Calculated properties

[r2SCAN] Ca5InGe2 (I4/mcm): calculated band gap = 0.0 eV
[HSE06] Cd3I4Br2 (Pmmn): calculated band gap = 3.1 eV
[G0W0 with spin-orbit coupling] Zn2SeCl2 (P-4m2): calculated band gap = 3.9 eV
[HSE06] Na2CoScO4 (P2/m): calculated band gap = 3.8 eV
[HSE06] Na2WO4 (Fddd): calculated band gap = 5.9 eV
[HSE06] NaAgTe (P4/nmm): calculated band gap = 1.3 eV
[HSE06] marcasite-type OsP2 (Pnnm): calculated band gap = 1.4 eV [measured: optical gap 1.2 eV (ceramic, 298 K, diffuse reflectance)]
[HSE06] BiTeBr (P3m1): calculated band gap = 1.6 eV [measured: band gap 0.6 eV (CdI2 type, approximate value)]
[rev-vdW-DF2] AlC2N3 (Ama2): calculated band gap = 0.0 eV
[G0W0 with spin-orbit coupling] Ba2HfS4 (I4/mmm): calculated band gap = 2.0 eV
[PBEsol] KAuPo (Pmma): calculated band gap = 1.0 eV
[r²SCAN+D4] GeBrF (P21/c): calculated band gap = 3.8 eV